## rutile hafnium(IV) oxide
GW (G0W0 from PBEsol) results
calculated VBM–CBM gap: 5.6 eV
experiment: HfO2 (phase not stated): band gap 5.6 eV (approximate, gate dielectric)

## ordered Sn₀.₇₅Ge₀.₂₅O₂ (C2/m), (010) in-plane biaxial strain of +4.5%, no out-of-plane cell relaxation
LDA results
remark: doubtful: the gap is so narrow that the bands may be crossed or inverted
calculated VBM–CBM gap: 0.1 eV

## ordered Sc₀.₅In₀.₅N (Imma)
PBE0+D3(BJ) results
calculated VBM–CBM gap: 2.5 eV

## ordered MoS₁.₂₅Se₀.₇₅ (Pm), +1.6% (001) biaxial strain
HSE06@PBE results
calculated VBM–CBM gap: 1.1 eV

## CsAlH4 (I-4m2), on the lattice of RbAlH4
vdW-DF2 results
calculated VBM–CBM gap: 4.6 eV

## AlGaInP₃ (P3m1)
GW (G0W0 from PBE) results
calculated VBM–CBM gap: 1.8 eV

## Mg₂O₃Zn (I4/mmm)
HSE06@PBE results
calculated VBM–CBM gap: 4.3 eV

## BaCaHf₂O₆ (P4/mmm)
HSE06@PBE results
calculated VBM–CBM gap: 5.5 eV

## cotunnite-type calcium dihydride (Pnma), -1.6% (010) biaxial strain
WC results
calculated VBM–CBM gap: 2.8 eV

## thortveitite-type cadmium diarsenate
rVV10 results
calculated VBM–CBM gap: 1.6 eV

## HfLi₂MoO₆ (C2)
PBE0@PBE results
calculated VBM–CBM gap: 5.2 eV

## ordered Ge₂.₅Si₀.₅N₄ (R3̄m), +1.5% (0001) biaxial strain
HSE06@PBE results
calculated VBM–CBM gap: 3.0 eV

## MoS₄V (P6̄m2), -3.6% (0001) biaxial strain
r2SCAN results
calculated VBM–CBM gap: 0.0 eV

## MoS₄Sn (Imma)
r2SCAN results
calculated VBM–CBM gap: 0.0 eV

## β-Si3N4 (P63/m), +4.5% shear strain between [1-100] and [11-20]
PBE results
calculated VBM–CBM gap: 4.2 eV
experiment: unstrained Si3N4 (amorphous): band gap 5.0 eV (298 K)

## LaNbO₈ScTa (P2), with the lattice vectors of LaLuTaNbO₈
HSE06 results
calculated VBM–CBM gap: 5.0 eV